Calculated properties

Q: What does PBEsol give for La2ScAlO6 (space group I4/m, no. 87) ((001) plane strained biaxially by +1.6%, remaining dimensions unchanged)?
A: The mean nearest-neighbour distance is 2.045 Å, the d_min(Al–first shell) is 1.881 Å and the maximum first-shell bond length around aluminum is 1.951 Å.